First-principles data

formula, space group, case, functional, remark, result
a-In-Ga-O (cation ratio In:Ga = 3:1), -, "O atom (bonded to 3 In at 2.02 to 2.14 Å), defect-free, quenched sample 5", DFT-r2SCAN, such values missed their lab check; a learned potential made the glass, quadrupole coupling C_Q of ¹⁷O 4.71 MHz; field-gradient asymmetry η 0.24
Ir(111) (clean surface), -, "adsorbed product of the step Et* → CH2=CH2* + H* (earlier: Et is adsorbed alone), coverage 0.98 per nm²", r2SCAN on r2SCAN+rVV10 geometries, the product may have lower forms, work function with the adsorbate 5.15 eV
BH₃(ads) → BH₂(ads) + H(ads) on Mo(110) at an O precoverage of 10.7 nm⁻², -, 1.12 nm² cell, r2SCAN+rVV10//rev-vdW-DF2, "the same calculation in rev-vdW-DF2 missed its lab check on clean surfaces' barriers; the layer has a lower arrangement that the search missed; the layer rearranges into a higher form than its reference, and a lower one may exist", "energy of the transition state less that on the clean surface, both relative to the gas 0.56 eV"
amorphous In-Ga oxide (In:Ga = 1:5), -, "O atom (bonded to 3 Ga at 1.83 to 2.00 Å), defect-free, quenched sample 7", HSE06 on r2SCAN geometries, such values missed their lab check; a learned potential made the glass, quadrupole coupling C_Q of ¹⁷O 4.91 MHz
aluminum nitride AlN, -, "vacancy-yttrium pair (V(Al)–Y(Al)), charge 0, spin 3/2, about Cs symmetry, nucleus: N with 3 Al at 1.87 to 1.90 Å and 1 Y at 2.61 Å, 3.46 Å from the atom with the most spin", DFT-HSE06, -, net p spin on the atom (in its PAW sphere) 0.133 electrons
clean Ge(001)-2x1, -, "neutral Bi atom on Ge's site, 1.28 nm² cell", r2SCAN+rVV10, -, mean length of the Bi atom's bonds to the host (in the ninth atomic layer) 2.69 Å
monoclinic ZrO2, P21/c, "N on O's site next to Sr on Zr's site, charge +3, on the O site with 3 Zr at 2.05 to 2.16 Å, atom: N with 2 O at 1.27 to 1.29 Å, 2 Zr at 2.35 to 2.85 Å and 1 Sr at 2.72 Å, part of the defect", DFT-r2SCAN, -, Bader charge of N (ground state) 0.53 e
Ge, -, "tin-arsenic pair (Sn(Ge)–As(Ge)), at the measured lattice, charge +1, atom: As with 3 Ge at 2.48 Å and 1 Sn at 2.63 Å, part of the defect", r2SCAN ΔSCF, such values missed their lab check; one k-point can split like atoms by about 0.3 eV, core-level As 3d binding-energy shift (relative to As on Ge's site at charge +1) -0.11 eV; initial-state part of the As 3d shift (relative to As on Ge's site at charge +1) -0.13 eV; final-state (screening) part of the As 3d shift (relative to As on Ge's site at charge +1) 0.02 eV
GeS₂ with an amorphous structure, -, "reaction S-S + H2 → S-H + H-S of one molecule with one S-S bond, at one 2.05 Å bond picked for a low transition state and as typical, with the attacked S bonded to 1 S and 1 Ge, and the leaving S to 1 S and 1 Ge at an angle of 100° to the bond", PBE0-D3(BJ) on r2SCAN+rVV10 geometries, "barely checked against measurements; a learned potential made the glass; other bonds change too; probably about 0.2 eV too low, to judge by coupled cluster on molecules", activation barrier (from the molecule's lowest state beside the bond) 2.08 eV
OH–Si(111) with one OH on every atop site, -, "gain peak (mostly the O-H stretch of weakly hydrogen-bonded OH bonded to Si) in the infrared difference spectrum (after less before, reacting groups only, field normal to the surface, 20 cm-1 line width) of the step O-H* + MoO2Cl2 → O-MoO2Cl* + HCl, 1.2 nm² cell", r2SCAN+rVV10, not checked against measurements; an idealized termination; the product may have lower forms, "infrared intensity gained (per cell, as that of one line of the same height) 28 km/mol"
bare NiAl(110), -, "ordered monolayer of the carboxylic acid C12H24O3 (R-COOH → RCOO* + ½ H2, R = 11-hydroxyundecyl), 4.33 molecules per nm², 1 per cell", r2SCAN+rVV10 on rev-vdW-DF2 geometries, not checked against measurements, "reaction energy per molecule (from the uncoated surface and the gas, negative if favourable) -2.45 eV; work function of the uncoated surface 4.90 eV"
GaN/SiO₂ heterostructure formed on the polar surfaces of GaN, -, Ga atom (bonded to 2 N at 1.89 to 1.95 Å and 2 O at 1.96 to 2.00 Å; 2.0 Å from the defect's centre; 0.8 Å into the GaN from the interface at the Ga face (0001) of GaN) at an N vacancy (charge +1; 1.3 Å into the GaN from the interface at the Ga face (0001) of GaN) in a stack, r2SCAN ΔSCF on HSE06 geometries, atoms' shifts narrowly missed their lab check; one small model of the interface; atoms move off their sites, core-level Ga 2p binding-energy shift (relative to the same atom without the defect) 0.78 eV
glassy In₂O₃, -, "O atom (bonded to 3 In at 2.09 to 2.16 Å) (the higher in coupling of 2 such), defect-free, quenched sample 7", HSE06 on r2SCAN geometries, such values missed their lab check; a learned potential made the glass, quadrupole coupling C_Q of ¹⁷O 6.91 MHz
one F atom replacing one O atom in a-InGaZnO₄ at a reduced density of 5.24 g/cm³, -, -, DD-PBE0, a learned potential made the glass; not checked against measurements; a lower hop is often missed; one hop doesn't show how mobile it is, "standard deviation over sites of the lowest single-hop barrier (charge +1, F moves to another place) 0.72 eV"
gas-phase dissociative electron attachment e⁻ + MgCp(NHtBu) → Mg(NHtBu) + Cp⁻, -, -, ωB97M-V//ωB97X-D3(BJ), not checked against measurements, thermochemical threshold energy at 0 K 1.89 eV
a-Ga-Zn-O (cation ratio Ga:Zn = 1:1), -, "O atom (bonded to 1 Ga and 3 Zn; 2.72 Å from the defect) at an O vacancy holding two H (charge 0; as two H on metals; the missing O was bonded to 2 Ga and 1 Zn; nearest metals Ga at 1.7 Å, Ga at 2.0 Å, Zn at 2.4 Å, Zn at 3.0 Å and Zn at 3.3 Å)", HSE06 on r2SCAN geometries, such values missed their lab check; a learned potential made the glass, quadrupole coupling C_Q of ¹⁷O 2.53 MHz